Computed values

Compound; Symmetry; System; Method; Remark; Result
cubic lanthanum copper oxide (LaCu3O4); Pm-3n, #223; (110) surface; RPBE; -; "DFT (RPBE) adsorption energy for H* -0.99 eV; DFT (RPBE) adsorption energy for S* 0.18 eV; DFT-RPBE ΔΔE_ads(H − S) -1.17 eV"
trigonal Ru-Pt compound RuPt8 (0001); P-31m, #162; -; RPBE; -; "DFT (RPBE) adsorption energy for H* -0.21 eV; DFT (RPBE) adsorption energy for O* 1.74 eV; DFT-RPBE ΔΔE_ads(H − O) -1.95 eV"
triclinic Ge34Sb5 (001); P-1, #2; -; RPBE; relaxed again to a volume 9% larger than its try's; "DFT (RPBE) adsorption energy for H* -0.16 eV; energy of adsorption of OH (GGA-RPBE) -0.15 eV; energy of adsorption of H minus that of OH using the Hammer–Hansen–Nørskov revised PBE (RPBE) functional -0.01 eV"
tetragonal iridium silicide (Ir3Si); I4/mcm, #140; (101) surface; RPBE; -; "DFT (RPBE) adsorption energy for H* -0.45 eV; energy of adsorption of OH (GGA-RPBE) 0.08 eV; energy of adsorption of H minus that of OH using the Hammer–Hansen–Nørskov revised PBE (RPBE) functional -0.54 eV"